First-principles data

Compound  Symmetry  System  Theory  Remark  Result
BeMgCd2Te2Se2  Cmm2  -  MACE-MPA-0 (machine-learned potential)  -  average volume per atom 29 Å3/atom
Au2SbSn  Pm  -  GGA-PBEsol  -  electrical resistivity at 300 K 14 micro-ohm cm
GaAlIn2As2PSb  Pm  -  r2SCAN+rVV10  doubtful: the gap is so narrow that the bands may be crossed or inverted  calculated band gap 0.0 eV
CaPd5Si  P4/mmm  -  SevenNet-l3i5 (machine-learned potential)  -  Hill-averaged shear modulus GH 41.38 GPa; VRH-averaged elastic modulus E 111.5 GPa; single-crystal elastic constant C11 168.2 GPa; single-crystal elastic constant C12 109.3 GPa; single-crystal elastic constant C13 92.62 GPa; single-crystal elastic constant C33 167.8 GPa
ordered MgSe0.5Te0.5  I-42d  +1.5% biaxial strain in the (100) plane  PET-OMat-S (machine-learned potential)  -  average volume per atom 31 Å3/atom
Hf2WPd  P4/mmm  +4.5% uniaxial strain along [110], other dimensions held  DFT-LDA  -  average DOS within approximately ±0.2 eV of the Fermi level 0.750 states/eV per atom; avg. Fermi velocity vF 3.950 10⁵ m/s
ordered PbGe0.75Sn0.25  P3m1  -  DFT-LDA  -  formation energy per atom 0.3 eV/atom
Ti2Mo2C3  C2/m  +2.25% biaxial strain in the (001) plane  AM05  -  average DOS within approximately ±0.2 eV of the Fermi level 0.396 states/eV per atom; strain energy Es 17.18 meV/atom; avg. in-plane stress (+ = tension) 10.41 GPa
Ga3Al2N4As  Cm  -  r²SCAN  -  formation energy per atom -0.8 eV/atom
Hf2S3Se  Pm  -2.25% biaxial strain in the (100) plane, other dimensions held  r2SCAN+D3(BJ)-ATM  -  calculated band gap 0.8 eV
Zr3MoSi2  Cmmm  -  HSE  -  formation energy per atom -0.6 eV/atom
TiAuZnSn  Pmmm  -  optB86b-vdW  -  calculated band gap 0.0 eV
La6LuScO2  Fm-3m  -1% biaxial strain in the (001) plane  HSE  -  calculated band gap 0.0 eV
Y3Au2Si  P4/mmm  -  PET-MAD-S 1.6 (machine-learned potential)  without LO-TO splitting  highest-frequency Γ mode without LO–TO splitting 247 cm-1
CaGeAs2O8  C2/m  -  MACE-MPA-0 (machine-learned potential)  -  average volume per atom 13 Å3/atom
1T-VSe2  P-3m1  +1.6% biaxial strain in the (0001) plane  MN15-L  -  average DOS within approximately ±0.2 eV of the Fermi level 0.475 states/eV per atom; avg. Fermi velocity vF 1.866 10⁵ m/s; spin polarization ratio near the Fermi energy 86.53 %; largest atomic spin magnetic moment 1.666 μ_B